Y₃ReB₇ (space group Cmcm) was studied in r2SCAN+rVV10, where its net moment equals 0.00 μB/atom.

Within HSE06+D3, ZrCl₂ (space group P6̄m2) is found to have a net moment of 0.00 μB/atom.

Within r²SCAN, Be₂VN₃ (space group Pna2₁) is found to have a net moment of 0.00 μB/atom.

Within HSE, Ag4ZnTeO6 (space group P3112) is found to have a net moment of 0.00 μB/atom.